Simulation summary

When Ru₂Ca₂BC in #99 is calculated with HSE06, the bulk modulus B is 63 GPa.

We ran PET-OMAD-S (machine-learned potential) on Hg₃Pb₃SeTe₂S₃ in #8 and found that its bulk modulus B is 25 GPa.

When V₂Ta₃C₅ in #12 is calculated with PBEsol, the bulk modulus B is 314 GPa.

We ran PBEsol on BiPd₄Pt₄ in #139 and found that its bulk modulus B is 210 GPa.

When Sn2PtSe6 in P-31m is calculated with optB88-vdW, the bulk modulus B is 33 GPa.

When TaMo2C2 in P4/mbm is calculated with PET-MAD-S 1.6 (machine-learned potential), the bulk modulus B is 283 GPa.

When Sc₂Sb₂Se₃Te₃ in #8 is calculated with PET-OMAD-S+D3(BJ) (machine-learned potential), the bulk modulus B is 50 GPa.

When PdCr₃ in #223 is calculated with PBEsol, the bulk modulus B is 260 GPa.

We ran r2SCAN on Sn₂Si₅C₄Ge₃ in #8 and found that its bulk modulus B is 120 GPa.

We ran SevenNet-l3i5 (machine-learned potential) on Ni₄Pd in #87 and found that its bulk modulus B is 190 GPa.

When Al₂Ir₃Mn in #164 is calculated with MACE-MPA-0 (machine-learned potential), the bulk modulus B is 255 GPa.

When Ba2Pd6GeAs in R-3m is calculated with PBEsol, the bulk modulus B is 97 GPa.